Computed values

| compound | symmetry | system | theory | remark | defect formation enthalpy ΔHf [eV] |
|---|---|---|---|---|---|
| tetragonal CaMg2Cu2 | I4/mmm | Cu_{i}[0] defect, 25-atom cell, from the pure elements | r2SCAN+D3(BJ) | - | 1.11 |
| Y2AuIn8 | Cmmm | neutral Y-on-In antisite (site 3 of 3), 33-atom cell, from the pure elements | SG4 | doubtful: it includes the strain energy of another functional's geometry | -0.45 |
| rhombohedral ordered CaMg1.5Zn0.5 | R-3m | O_{i}[0] defect, 24-atom cell, from the pure elements | BEEF-vdW | doubtful: it includes the strain energy of another functional's geometry | -4.72 |
| orthorhombic Cs2AuAs | Cmcm | V_{Cs}[0] defect, 32-atom cell, from the pure elements | PBEsol | - | 1.09 |
| NbRhCo4 | F-43m | neutral H interstitial, 24-atom cell, from the pure elements | MS-B86bl | doubtful: it includes the strain energy of another functional's geometry | 0.55 |
| monoclinic In3NPSb | Cm | P_{N}[0] defect (site 2 of 2), 36-atom cell, from the pure elements | PBEsol | - | -1.07 |
| tetragonal HfZrN2O | I4mm | V_{O}[0] defect, 25-atom cell, from the pure elements | MACE-MPA-0 (machine-learned potential) | - | 6.49 |
| rock salt YSe | - | H_{i}[0] defect, 32-atom cell, Se-rich | r2SCAN | - | -0.11 |
| trigonal Ta2V2CN3 | P3m1 | C_{i}[0] defect, 32-atom cell, from the pure elements | r2SCAN | - | 1.22 |
| monoclinic Ga3Al3PAs5 | Pm | V_{Al}[0] defect (site 3 of 3), 24-atom cell, from the pure elements | LAK | doubtful: it includes the strain energy of another functional's geometry | 4.39 |
| MoIr5Al4 | P4/mmm | neutral Al-on-Mo antisite, 40-atom cell, from the pure elements | r2SCAN | - | -0.16 |
| monoclinic K2SrCd2O4 | C2/m | O_{i}[0] defect, 27-atom cell, from the pure elements | SCAN | doubtful: it includes the strain energy of another functional's geometry | 0.32 |
| Ti2RuRh | Fm-3m | neutral H interstitial, 32-atom cell, from the pure elements | LDA | doubtful: it includes the strain energy of another functional's geometry | -0.22 |
| tetragonal CaTiIr2Ge | I-4m2 | V_{Ti}[0] defect, 25-atom cell, from the pure elements | r2SCAN+SOC | doubtful: it includes the strain energy of another functional's geometry | 2.87 |
| orthorhombic SrPd4Si | Pmma | Sr_{i}[0] defect, 24-atom cell, from the pure elements | HSE06 | doubtful: it includes the strain energy of another functional's geometry | 1.68 |
| tetragonal InSbTe2 | P4/mmm | Sb_{In}[0] defect, 32-atom cell, from the pure elements | PBEsol | doubtful | 0.71 |
| Pd2AuTe6 | P-31m | neutral Pd-on-Te antisite, 27-atom cell, from the pure elements | PBEsol | - | 0.40 |
| Mg3WRh4 | I4/mmm | neutral W-on-Rh antisite, 32-atom cell, from the pure elements | PET-OMAD-S (machine-learned potential) | - | 2.75 |
| orthorhombic Ni2InSn | Pmm2 | Ni_{Sn}[0] defect (site 2 of 3), 24-atom cell, from the pure elements | r2SCAN | - | 2.02 |
| ZrTiSi2Se2 | P4mm | neutral Si-on-Se antisite (4-fold site), 24-atom cell, from the pure elements | HSE06 | doubtful: it includes the strain energy of another functional's geometry | 2.30 |
| hexagonal YPtPdIn | P63mc | V_{Pd}[0] defect, 32-atom cell, from the pure elements | vdW-DF3-opt1 | doubtful: it includes the strain energy of another functional's geometry | 1.57 |
| monoclinic TlCr5S8 | C2/m | V_{S}[0] defect (site 2 of 4), 28-atom cell, from the pure elements | HSE06 | not the ground state; doubtful: it includes the strain energy of another functional's geometry | 3.35 |
| trigonal ordered HfTa0.5Nb1.5C3 | P-3m1 | V_{Nb}[0] defect (site 2 of 2), 48-atom cell, from the pure elements | vdW-DF3-opt2 | doubtful: it includes the strain energy of another functional's geometry | 5.23 |
| orthorhombic Au3Ag | Cmmm | Ag_{i}[0] defect, 32-atom cell, Au-rich | MACE-MPA-0 (machine-learned potential) | - | 3.42 |